Ta3Mn in Pm-3n, point defect Nb_Ta, 1 in every 24 substituted by BEEF-vdW → density of electronic states g(E) within roughly 0.4 eV on either side of the Fermi level 1.087 states/eV per atom
mitrofanovite Pt3Te4, point defect Sc_Pt (next to 3 Pt and 3 Te), 1 in every 12 substituted by PET-MAD-S 1.6 (machine-learned potential) → substitution energy -1.4 eV
CuCoNiO4 in Imma, Cl substituting for O (next to 1 Co, 1 Cu and 2 Ni), 1 in 16 by r²SCAN+rVV10 → net spin magnetisation per cell 1 μ_B
Y8CTe3S3 in R-3m, neutral point defect Va_Y (3-fold site), 30-atom cell, μi = μi(pure element) by GAM (remark: doubtful: it includes the strain energy of another functional's geometry) → ΔEf 0.8 eV
Hf5Ge3N in P6_3/mcm, neutral point defect C_i, 36-atom cell, μi = μi(pure element) by r²SCAN+SOC (remark: doubtful: it includes the strain energy of another functional's geometry) → ΔEf 1.8 eV
K2MnCl4Br2 in I4/mmm, (101) surface, 22.6 Å film by DFT-HSE06 → surface energy γ 0.1 J/m^2
Y4ZnGa3 in Imm2, (100) slab, 4.0-Å-thick slab by DFT-HSE06 → calculated VBM–CBM gap 0.0 eV
Hf4Zr4C4N in C2/m by DFT-PBEsol → enthalpy of mixing ΔH_mix from the R-3m end members Hf8C4N and Zr8C4N -0.967 meV atom⁻¹